DFT results

According to DFT (r2SCAN), S trapped at a vacancy in Ta (P42/mnm) (the lowest of the inequivalent Ta sites) (remark: not checked against measurements; includes the vacancy's move to another kind of site) has a log₁₀ c_v for 50% S trapping at 100 °C (c_v in vacancies per host atom) of -43.5, a log₁₀ c_v for 50% S trapping at 400 °C (c_v in vacancies per host atom) of -24.3 and a log₁₀ c_v for 50% S trapping at 800 °C (c_v in vacancies per host atom) of -15.5.
According to r²SCAN+rVV10 on rescaled r²SCAN geometries, the bound S–vacancy pair, with the vacancy on the Ta site, in TaN (P-6m2, No. 187) (remark: not checked against measurements; the small cell strains the interstitial, raising its energy) has a log₁₀ c_v for 50% S trapping at 100 °C (c_v in vacancies per host atom) of -57.7, a log₁₀ c_v for 50% S trapping at 400 °C (c_v in vacancies per host atom) of -32.4 and a log₁₀ c_v for 50% S trapping at 800 °C (c_v in vacancies per host atom) of -20.7.